{"formula": "SnTiPb₂O₆", "sg": "P4mm, no. 99", "case": "+1% uniaxial strain along [110]", "xc": "PBEsol0", "theoretical smallest direct gap [eV]": 4.178}
{"formula": "ScB2N3", "sg": "R-3c", "case": "on the lattice of AlB2N3", "xc": "vdW-DF2", "theoretical smallest direct gap [eV]": 1.724}